Computed values

YInSe₃ (space group #160) was studied in r2SCAN+rVV10, where its bulk/shear modulus ratio equals 2.26, its P-wave velocity V_P equals 3.38 km/s, its transverse sound velocity equals 1.78 km/s, its Debye sound velocity v_D equals 1.99 km/s, its Debye temperature θ_D equals 193 K and its minimal lattice thermal conductivity (k_min) equals 0.41 W/m-K.
AuGaO₂ (space group #166) was studied in r2SCAN meta-GGA, where its bulk/shear modulus ratio equals 2.98, its P-wave velocity V_P equals 5.01 km/s, its transverse sound velocity equals 2.41 km/s, its Debye sound velocity v_D equals 2.71 km/s, its Debye temperature θ_D equals 353 K and its minimal lattice thermal conductivity (k_min) equals 1.0 W/m-K.
Cs₂RbAlSb₂ (space group #72) was studied in r2SCAN+rVV10, where its bulk/shear modulus ratio equals 1.85, its P-wave velocity V_P equals 2.44 km/s, its transverse sound velocity equals 1.37 km/s, its Debye sound velocity v_D equals 1.52 km/s, its Debye temperature θ_D equals 131 K and its minimal lattice thermal conductivity (k_min) equals 0.24 W/m-K.
Within r2SCAN meta-GGA, Ca₆MgGa (space group #139) (remark: metallic, and in good metals electrons carry most of the heat) is found to have a bulk/shear modulus ratio of 1.50, a P-wave velocity V_P of 4.67 km/s, a transverse sound velocity of 2.77 km/s, a Debye sound velocity v_D of 3.07 km/s, a Debye temperature θ_D of 280 K and a minimal lattice thermal conductivity (k_min) of 0.53 W/m-K.
Sr2CuAg (space group P21/m) was studied in r2SCAN meta-GGA (remark: metallic, and in good metals electrons carry most of the heat), where its bulk/shear modulus ratio equals 1.95, its P-wave velocity V_P equals 3.24 km/s, its transverse sound velocity equals 1.79 km/s, its Debye sound velocity v_D equals 1.99 km/s, its Debye temperature θ_D equals 191 K and its minimal lattice thermal conductivity (k_min) equals 0.39 W/m-K.
Within r2SCAN+rVV10, AlTeSe4 (space group P2/m) (remark: metallic, and in good metals electrons carry most of the heat) is found to have a bulk/shear modulus ratio of 1.65, a P-wave velocity V_P of 3.41 km/s, a transverse sound velocity of 1.97 km/s, a Debye sound velocity v_D of 2.19 km/s, a Debye temperature θ_D of 224 K and a minimal lattice thermal conductivity (k_min) of 0.48 W/m-K.
Within r2SCAN meta-GGA, RhPdCuZn (space group #216) (remark: metallic, and in good metals electrons carry most of the heat) is found to have a bulk/shear modulus ratio of 3.41, a P-wave velocity V_P of 4.93 km/s, a transverse sound velocity of 2.26 km/s, a Debye sound velocity v_D of 2.55 km/s, a Debye temperature θ_D of 321 K and a minimal lattice thermal conductivity (k_min) of 0.94 W/m-K.
Within r2SCAN+rVV10, BaAuP (space group Cmcm) is found to have a bulk/shear modulus ratio of 2.00, a P-wave velocity V_P of 3.12 km/s, a transverse sound velocity of 1.71 km/s, a Debye sound velocity v_D of 1.91 km/s, a Debye temperature θ_D of 189 K and a minimal lattice thermal conductivity (k_min) of 0.40 W/m-K.
FeIr₃ (space group #194) was studied in r2SCAN meta-GGA (remark: metallic, and in good metals electrons carry most of the heat), where its bulk/shear modulus ratio equals 2.23, its P-wave velocity V_P equals 5.06 km/s, its transverse sound velocity equals 2.68 km/s, its Debye sound velocity v_D equals 3.00 km/s, its Debye temperature θ_D equals 372 K and its minimal lattice thermal conductivity (k_min) equals 1.0 W/m-K.
Rb2MnCl4 (space group I4/mmm) was studied in r2SCAN+U+rVV10, where its bulk/shear modulus ratio equals 2.36, its P-wave velocity V_P equals 3.63 km/s, its transverse sound velocity equals 1.89 km/s, its Debye sound velocity v_D equals 2.11 km/s, its Debye temperature θ_D equals 205 K and its minimal lattice thermal conductivity (k_min) equals 0.44 W/m-K.
HfAgAuZn (space group #216) was studied in r2SCAN meta-GGA (remark: metallic, and in good metals electrons carry most of the heat), where its bulk/shear modulus ratio equals 5.86, its P-wave velocity V_P equals 3.64 km/s, its transverse sound velocity equals 1.36 km/s, its Debye sound velocity v_D equals 1.54 km/s, its Debye temperature θ_D equals 177 K and its minimal lattice thermal conductivity (k_min) equals 0.53 W/m-K.
Within r2SCAN+rVV10, KSn(C₂O₄)F (space group #14) is found to have a bulk/shear modulus ratio of 1.77, a P-wave velocity V_P of 3.27 km/s, a transverse sound velocity of 1.86 km/s, a Debye sound velocity v_D of 2.07 km/s, a Debye temperature θ_D of 253 K and a minimal lattice thermal conductivity (k_min) of 0.66 W/m-K.
Y₃IrPd₂In₃ (space group #189) was studied in r2SCAN meta-GGA (remark: metallic, and in good metals electrons carry most of the heat), where its bulk/shear modulus ratio equals 3.77, its P-wave velocity V_P equals 3.97 km/s, its transverse sound velocity equals 1.76 km/s, its Debye sound velocity v_D equals 1.98 km/s, its Debye temperature θ_D equals 212 K and its minimal lattice thermal conductivity (k_min) equals 0.53 W/m-K.
Fe3Pt4Cu2 (space group C2/m) was studied in r2SCAN meta-GGA (remark: metallic, and in good metals electrons carry most of the heat), where its bulk/shear modulus ratio equals 2.78, its P-wave velocity V_P equals 4.58 km/s, its transverse sound velocity equals 2.26 km/s, its Debye sound velocity v_D equals 2.53 km/s, its Debye temperature θ_D equals 316 K and its minimal lattice thermal conductivity (k_min) equals 0.89 W/m-K.
Ba₃Sr(C₂O₄)₄ (space group #1) was studied in r2SCAN meta-GGA, where its bulk/shear modulus ratio equals 3.13, its P-wave velocity V_P equals 4.27 km/s, its transverse sound velocity equals 2.02 km/s, its Debye sound velocity v_D equals 2.28 km/s, its Debye temperature θ_D equals 277 K and its minimal lattice thermal conductivity (k_min) equals 0.77 W/m-K.
Within r2SCAN meta-GGA, Sc2CuIn8 (space group P4/mmm) (remark: metallic, and in good metals electrons carry most of the heat) is found to have a bulk/shear modulus ratio of 3.32, a P-wave velocity V_P of 3.57 km/s, a transverse sound velocity of 1.65 km/s, a Debye sound velocity v_D of 1.86 km/s, a Debye temperature θ_D of 197 K and a minimal lattice thermal conductivity (k_min) of 0.48 W/m-K.
Within r2SCAN+rVV10, AlAsSe₃ (space group #12) is found to have a bulk/shear modulus ratio of 1.96, a P-wave velocity V_P of 2.98 km/s, a transverse sound velocity of 1.64 km/s, a Debye sound velocity v_D of 1.83 km/s, a Debye temperature θ_D of 183 K and a minimal lattice thermal conductivity (k_min) of 0.39 W/m-K.
Within r2SCAN meta-GGA, CrRh₈ (space group #139) (remark: metallic, and in good metals electrons carry most of the heat) is found to have a bulk/shear modulus ratio of 1.64, a P-wave velocity V_P of 6.21 km/s, a transverse sound velocity of 3.60 km/s, a Debye sound velocity v_D of 4.00 km/s, a Debye temperature θ_D of 498 K and a minimal lattice thermal conductivity (k_min) of 1.3 W/m-K.
YSc₂Cu₄Si₄ (space group #71) was studied in r2SCAN meta-GGA (remark: metallic, and in good metals electrons carry most of the heat), where its bulk/shear modulus ratio equals 1.40, its P-wave velocity V_P equals 6.73 km/s, its transverse sound velocity equals 4.07 km/s, its Debye sound velocity v_D equals 4.50 km/s, its Debye temperature θ_D equals 538 K and its minimal lattice thermal conductivity (k_min) equals 1.3 W/m-K.
Within r2SCAN meta-GGA, SrRu2BP (space group I4mm) (remark: metallic, and in good metals electrons carry most of the heat) is found to have a bulk/shear modulus ratio of 1.64, a P-wave velocity V_P of 5.21 km/s, a transverse sound velocity of 3.02 km/s, a Debye sound velocity v_D of 3.36 km/s, a Debye temperature θ_D of 386 K and a minimal lattice thermal conductivity (k_min) of 0.93 W/m-K.
Within r2SCAN meta-GGA, BaMgSn3 (space group I-4m2) (remark: metallic, and in good metals electrons carry most of the heat) is found to have a bulk/shear modulus ratio of 6.82, a P-wave velocity V_P of 2.90 km/s, a transverse sound velocity of 1.02 km/s, a Debye sound velocity v_D of 1.16 km/s, a Debye temperature θ_D of 109 K and a minimal lattice thermal conductivity (k_min) of 0.28 W/m-K.
C16H22Ce2O14P4 (space group P-1) was studied in r2SCAN+rVV10, where its bulk/shear modulus ratio equals 2.30, its P-wave velocity V_P equals 4.60 km/s, its transverse sound velocity equals 2.41 km/s, its Debye sound velocity v_D equals 2.70 km/s, its Debye temperature θ_D equals 374 K and its minimal lattice thermal conductivity (k_min) equals 1.1 W/m-K.
Within r2SCAN meta-GGA, TaVGe4 (space group C2/m) (remark: metallic, and in good metals electrons carry most of the heat) is found to have a bulk/shear modulus ratio of 1.25, a P-wave velocity V_P of 5.78 km/s, a transverse sound velocity of 3.60 km/s, a Debye sound velocity v_D of 3.96 km/s, a Debye temperature θ_D of 475 K and a minimal lattice thermal conductivity (k_min) of 1.2 W/m-K.
Within r2SCAN+U, La₄Ti₉Si₄O₃₀ (space group #12) (remark: metallic, and in good metals electrons carry most of the heat) is found to have a bulk/shear modulus ratio of 2.17, a P-wave velocity V_P of 7.22 km/s, a transverse sound velocity of 3.86 km/s, a Debye sound velocity v_D of 4.31 km/s, a Debye temperature θ_D of 563 K and a minimal lattice thermal conductivity (k_min) of 1.6 W/m-K.
C10H10Na2O8S2 (space group P21/c) was studied in r2SCAN+rVV10, where its bulk/shear modulus ratio equals 1.32, its P-wave velocity V_P equals 3.65 km/s, its transverse sound velocity equals 2.24 km/s, its Debye sound velocity v_D equals 2.47 km/s, its Debye temperature θ_D equals 339 K and its minimal lattice thermal conductivity (k_min) equals 0.96 W/m-K.
Within r2SCAN+rVV10, CdCON2H4Cl2 (space group P-1) is found to have a bulk/shear modulus ratio of 2.44, a P-wave velocity V_P of 3.28 km/s, a transverse sound velocity of 1.69 km/s, a Debye sound velocity v_D of 1.89 km/s, a Debye temperature θ_D of 241 K and a minimal lattice thermal conductivity (k_min) of 0.68 W/m-K.
C4H6Cl2CuN2O2 (space group Pc) was studied in r2SCAN+rVV10, where its bulk/shear modulus ratio equals 2.23, its P-wave velocity V_P equals 3.73 km/s, its transverse sound velocity equals 1.98 km/s, its Debye sound velocity v_D equals 2.21 km/s, its Debye temperature θ_D equals 300 K and its minimal lattice thermal conductivity (k_min) equals 0.89 W/m-K.
Within r2SCAN meta-GGA, LaYFe2Si4 (space group Pm) (remark: metallic, and in good metals electrons carry most of the heat) is found to have a bulk/shear modulus ratio of 1.49, a P-wave velocity V_P of 5.85 km/s, a transverse sound velocity of 3.48 km/s, a Debye sound velocity v_D of 3.85 km/s, a Debye temperature θ_D of 443 K and a minimal lattice thermal conductivity (k_min) of 1.1 W/m-K.
Within r2SCAN+rVV10, Ba₂TiS₄ (space group #62) is found to have a bulk/shear modulus ratio of 2.33, a P-wave velocity V_P of 3.94 km/s, a transverse sound velocity of 2.06 km/s, a Debye sound velocity v_D of 2.30 km/s, a Debye temperature θ_D of 228 K and a minimal lattice thermal conductivity (k_min) of 0.49 W/m-K.
Within r2SCAN meta-GGA, Y3Ag2Al4 (space group C2/m) (remark: metallic, and in good metals electrons carry most of the heat) is found to have a bulk/shear modulus ratio of 1.52, a P-wave velocity V_P of 5.41 km/s, a transverse sound velocity of 3.20 km/s, a Debye sound velocity v_D of 3.55 km/s, a Debye temperature θ_D of 380 K and a minimal lattice thermal conductivity (k_min) of 0.85 W/m-K.
Within r2SCAN meta-GGA, La₆Ir₂Pt (space group #162) (remark: metallic, and in good metals electrons carry most of the heat) is found to have a bulk/shear modulus ratio of 3.24, a P-wave velocity V_P of 3.13 km/s, a transverse sound velocity of 1.46 km/s, a Debye sound velocity v_D of 1.65 km/s, a Debye temperature θ_D of 152 K and a minimal lattice thermal conductivity (k_min) of 0.32 W/m-K.
CsI (space group Fm-3m) was studied in r2SCAN+rVV10, where its bulk/shear modulus ratio equals 2.43, its P-wave velocity V_P equals 2.13 km/s, its transverse sound velocity equals 1.10 km/s, its Debye sound velocity v_D equals 1.23 km/s, its Debye temperature θ_D equals 95 K and its minimal lattice thermal conductivity (k_min) equals 0.16 W/m-K. When CsI (CsCl structure, Pm-3m) is measured, the longitudinal speed of sound is 2.212 km/s (polycrystal, derived from elastic constants and density, VRH average) and the transverse speed of sound is 1.267 km/s (polycrystal, derived from elastic constants and density, VRH average). When CsI (Pm-3m) is measured, the Debye temperature is 102 K (from measurements near half the Debye temperature).